DFT results

With rev-vdW-DF2, we obtain for Al(CH2CHCH2)(CH3)* dissociation into Al(CH3)* and CH2CHCH2* on the Al/Ni-terminated NiAl(110) surface (remark: this method missed its lab check; no saddle was found on the path) a maximum energy along the proposed reaction path, relative to the adsorbed reactant of 0.20 eV.
Calculations on SiFI2_ad → SiFI_ad + I_ad on δ-Ni2Si (100) (Ni-terminated, axes b < a < c) with optB88-vdW//rev-vdW-DF2 (remark: the same calculation in rev-vdW-DF2 missed its lab check; no saddle, as the path falls straight to the products) yield a maximum energy along the proposed reaction path, relative to the adsorbed reactant of 0.06 eV.
Calculations on Mo(CO)2(NO)* → Mo(CO)2* + NO* on Mo(110) with RPBE//rev-vdW-DF2 (remark: the barrier may be far too high, as the path may not begin at the reactant's lowest pose; no saddle, as the path falls straight to the products) yield a maximum energy along the proposed reaction path, relative to the adsorbed reactant of 0.44 eV.
With optB88-vdW//rev-vdW-DF2, we obtain for Al(C2H5)3Cl* dissociation into Al(C2H5)2Cl* and C2H5* on the Al/Ir-terminated IrAl(110) surface (remark: the same calculation in rev-vdW-DF2 missed its lab check; a bond is so stretched that an adsorbate may be little more than its pieces; the barrier may be far too high, as the path may not begin at the reactant's lowest pose; the path may not begin at the reactant's pose; no saddle was found on the path) a maximum energy along the proposed reaction path, relative to the adsorbed reactant of 0.33 eV.
Calculations on the MoSi2(110) surface step MoCl3(a) → MoCl2(a) + Cl(a) (tetragonal phase, Mo/Si-terminated) with rev-vdW-DF2 (remark: this method missed its lab check; no saddle, and the path may rise further) yield a maximum energy along the proposed reaction path, relative to the adsorbed reactant of 0.07 eV.
With optB88-vdW//rev-vdW-DF2, we obtain for *SiHCH3 → *SiCH3 + *H over Ni(111) (remark: the same calculation in rev-vdW-DF2 missed its lab check; a stray imaginary mode, so a lower structure may lie near; no saddle was found on the path) a maximum energy along the proposed reaction path, relative to the adsorbed reactant of 0.00 eV.
With r²SCAN+rVV10//rev-vdW-DF2, we obtain for the reaction Ta((CH3)3CN)(N(CH3)2)2N* → Ta((CH3)3CN)(N(CH3)2)2* + N* on N-terminated ε-TaN(10-11) (remark: the same calculation in rev-vdW-DF2 missed its lab check; no saddle was found on the path) a maximum energy along the proposed reaction path, relative to the adsorbed reactant of 0.60 eV.
With r²SCAN+rVV10//rev-vdW-DF2, we obtain for the reaction SiI2CH3* → SiICH3* + I* on Si-terminated PtSi(011) (axes b < a < c) (remark: the same calculation in rev-vdW-DF2 missed its lab check; no saddle, as the path falls straight to the products) a maximum energy along the proposed reaction path, relative to the adsorbed reactant of 0.23 eV.
Calculations on the reaction Al(CH3)2(Cp)* → Al(CH3)(Cp)* + CH3* on Al/Co-terminated CoAl(110) with RPBE//rev-vdW-DF2 (remark: no saddle, as the path falls straight to the products; the reactant is unbound in this method, so this means little; the top lies below the separated reactants or products) yield a maximum energy along the proposed reaction path, relative to the adsorbed reactant of -0.32 eV.
With rev-vdW-DF2, we obtain for SiClI2(ads) → SiI2(ads) + Cl(ads) on C54-TiSi2(131) (Si/Ti termination, a < b < c) (remark: this method missed its lab check; no saddle, and the path may rise further) a maximum energy along the proposed reaction path, relative to the adsorbed reactant of 0.07 eV.
With optB88-vdW//rev-vdW-DF2, we obtain for Co(PF3)2* dissociation into Co(PF3)* and PF3* on the Co/Si-terminated CoSi(100) surface (remark: the same calculation in rev-vdW-DF2 missed its lab check; a bond is so stretched that an adsorbate may be little more than its pieces; no saddle, as the path falls straight to the products; the top lies below the separated reactants or products) a maximum energy along the proposed reaction path, relative to the adsorbed reactant of -0.01 eV.
With optB88-vdW//rev-vdW-DF2, we obtain for the splitting of an adsorbed H2 molecule into 2 H adatoms on I-precovered Ir(111), I coverage 6.8 nm⁻² (1.03 nm² surface supercell) (remark: the same calculation in rev-vdW-DF2 missed its lab check on clean surfaces' barriers; an adsorbed state may be short-lived; getting through the layer probably has a higher barrier; no saddle was found on the path) a maximum energy along the proposed reaction path, relative to the adsorbed reactant of 0.31 eV.